{"formula": "single Mg adatom at a densely packed step edge of Mo(110)", "xc": "r2SCAN+rVV10", "remark": "the slab's magnetism may be an artefact", "closest Mo contact distance at the base of the step [Å]": 2.80, "Bader net atomic charge at the bottom of the step [e]": 1.24, "Hirshfeld spin moment, absolute value, at the step's foot [μ_B]": 0.00}
{"formula": "W adatom on Mo(2 ML)/W(110), pseudomorphic", "xc": "r2SCAN+rVV10", "remark": "the added element's arrangement is assumed", "nearest Mo neighbor distance in the transition-state geometry of the most favorable hop [Å]": 2.35, "hTS of the easiest hop (zero at the clean surface's outermost atom) [Å]": 1.82, "net Bader charge at the saddle point of the lowest-energy hopping path [e]": -0.19, "abs(ms) of the adatom from Hirshfeld partitioning, saddle point of the lowest-barrier hop [μ_B]": 0.00}